Calculated properties

Task: estimate the RPBE ΔSCF on r2SCAN+rVV10 geometries result for a Ru atom (bonded to 4 C, and to 2 Ru and 2 Al of the surface) of intact adsorbed (benzene)(1,3-cyclohexadiene)ruthenium on RuAl(110) (clean surface) (at a coverage of 1.00/nm²) (remark: its lab check passed, but had no case like this; partly dissociated, with a bond stretched by over 18%; at best metastable, as a reacted form is lower; less sure for a transition metal in a compound).
Answer: E_B(Ru 3d5/2) − E_B(substrate Ru 3d5/2) 0.74 eV

Task: estimate the r2SCAN ΔSCF on r2SCAN+rVV10 geometries result for a Ru atom (in C9H9O3Ru; bonded to 7 C, and to Pt of the surface) of the adsorbed product of the step Ru(dmbd)(CO)3 → C9H9O3Ru* + H* (Ru(dmbd)(CO)3 dissociates at a C-H bond of one of the diene's methyls; dmbd = 2,3-dimethylbutadiene) on Pt(111), with a quarter layer of O in fcc hollows (2×2) (coverage 0.94 per nm²) (remark: not checked against measurements; the program warned about the relaxation's electronic state; the product may have lower forms; less sure for a transition metal in a compound).
Answer: core-level Ru 3d5/2 binding-energy shift (relative to Ru bonded to 7 C in gaseous Ru(dmbd)(CO)3, after adding the adsorbate-free surface's work function) -1.02 eV, initial-state part of the Ru 3d5/2 shift (relative to Ru bonded to 7 C in gaseous Ru(dmbd)(CO)3, after adding the adsorbate-free surface's work function) 1.29 eV and final-state (screening) part of the Ru 3d5/2 shift (relative to Ru bonded to 7 C in gaseous Ru(dmbd)(CO)3, after adding the adsorbate-free surface's work function) -2.31 eV